Simulation summary

Crystal & Space group & System & Functional & Remark & Result & observed \\
\hline
IrKS2 & P-3m1 & - & TASK & - & average electron effective mass 0.55 m_0 & - \\
Ni3Sb & Pm-3m & - & r2SCAN+SOC & - & electronic density of states near the Fermi level (within about 0.2 eV) 0.855 states/eV per atom & - \\
Zr4C3O & Pm-3m & - & PBEsol & - & bulk modulus 239 GPa & - \\
ZrBi2PbO6 & R3 & - & HSE06 & - & cell volume per atom 16.3 Å^3/atom & - \\
InIrBe4 & F-43m & - & HSE06 & - & computed band gap Eg 0.44 eV & - \\
silica & C2 & - & GW (G0W0@HSE06) & - & computed band gap Eg 9.18 eV & SiO2 (amorphous, fused silica): band gap 9.0 eV (298 K) \\
In2Sc2YN5 & Imm2 & - & PET-OMat-S (machine-learned potential) & - & minimum optical phonon frequency ω_min at the Γ point (imaginary modes negative) 97.25 cm-1; directionally averaged lattice thermal conductivity κL at 300 K 6.070 W/(m K); mean phonon thermal conductivity κph at 300 K, excluding phonon-isotope scattering 6.072 W/(m K) & - \\
Sn3Si4Ge7 & R3m & - & LDA+SOC & doubtful: it includes the strain energy of another functional's geometry & ΔHf 0.08 eV per atom & - \\
Al2PN & P4/mmm & - & PET-OMat-S (machine-learned potential) & - & cell volume per atom 12.6 Å^3/atom & - \\
Na2RbPS4 & I-42m & - & PBEsol & without LO-TO splitting & top zone-centre optical mode 531 cm-1 & - \\
CoHf2N & Cmcm & -0.8% [010] uniaxial strain & r2SCAN & - & cell volume per atom 13.7 Å^3/atom & - \\
Ba3In2As4 & C2/m & - & PET-MAD-S 1.6 (machine-learned potential) & - & bulk modulus 35 GPa & - \\
NbHf2VC4 & Cmmm & - & PBEsol & - & ΔHf -0.70 eV per atom & - \\
Pt5SiAs & P4/mmm & keeping the Ni5SiAs lattice & PBEsol & - & average distance from each atom to its closest neighbor 2.337 angstrom; mean distance between the Pt site and its first-shell neighbors 2.473 angstrom & - \\
MoW2Ta2 & I4mm & +1% [100] uniaxial strain & PBEsol+DMFT & - & largest persistent d-electron local moment in the paramagnet 0.036 μB; largest instantaneous d-shell moment m_inst 1.720 μB; quasiparticle mass enhancement factor m*/mb 1.016 & - \\
alpha-nitrogen (N) & - & - & rVV10 & doubtful: two programs disagree under rVV10 & cell volume per atom 20.3 Å^3/atom & - \\
Pt3NiSc4Sb4 & P-43m & - & PBEsol & - & average electron effective mass 0.89 m_0 & - \\
LaAg2Si2 & P4/mmm & - & r2SCAN & - & out-of-plane (c-axis) ρλ product 9.412 10⁻¹⁶ Ω m² & - \\
AlAg3B8 & P6/mmm & - & HSE06 & - & computed band gap Eg 0.00 eV & - \\
GaRu3NbTi & Amm2 & - & PBEsol & - & electronic density of states near the Fermi level (within about 0.2 eV) 0.203 states/eV per atom & - \\
triclinic CaGe2O5 & - & biaxially strained by +2% in the (100) plane & rigid-ion Morse (force field) & without LO-TO splitting & top zone-centre optical mode 932 cm-1 & - \\
AlZr2Sc & P4/mmm & - & r2SCAN & without LO-TO splitting & top zone-centre optical mode 246 cm-1 & - \\
Hg2Zn3S2Te3 & R3m & +1% biaxial strain in the (10-10) plane & SG4 & - & cell volume per atom 27.0 Å^3/atom & - \\
lanthanum oxyselenide & I4/mmm & biaxially strained by -0.5% in the (001) plane & PBEsol & - & minimum optical phonon frequency ω_min at the Γ point (imaginary modes negative) 79.39 cm-1; directionally averaged lattice thermal conductivity κL at 300 K 9.927 W/(m K); phonon thermal conductivity perpendicular to the c-axis at 300 K 12.34 W/(m K); lattice thermal conductivity in the c direction at 300 K 5.103 W/(m K); mean phonon thermal conductivity κph at 300 K, excluding phonon-isotope scattering 10.12 W/(m K) & - \\